{"formula": "Se", "sg": "P3121", "xc": "PBE+D3(BJ)", "calculated energy band gap [eV]": 0.5, "lab value": "band gap 1.8 eV (0 K)"}
{"formula": "ordered Al₀.₅Ga₀.₅N", "sg": "P3m1", "case": "(11-20) slab, 4.8 Å thick", "xc": "GGA-PBE", "surface energy γ [J m-2]": 2.0}
{"formula": "Rh₂LiSi₂", "sg": "P4/mbm", "case": "neutral rhodium vacancy, 30-atom simulation cell, with respect to the elemental phases", "xc": "r²SCAN", "ΔEf [eV]": 2.5}
{"formula": "TaSi", "sg": "P6₃/mmc", "case": "(0001) slab, 19.7 Å thick", "xc": "GGA-PBE", "calculated energy band gap [eV]": 0.0}